{"formula": "PtPdSi", "sg": "No. 216", "case": "-1.5% biaxial strain parallel to (001)", "xc": "BLYP", "remark": "doubtful", "E_strained − E_unstrained [meV/atom]": 0.028}
{"formula": "MoTe2", "case": "sheet, +3% biaxial strain in its plane", "xc": "BLYP", "remark": "doubtful", "average DOS within approximately ±0.2 eV of the Fermi level [states/eV per atom]": 0.266}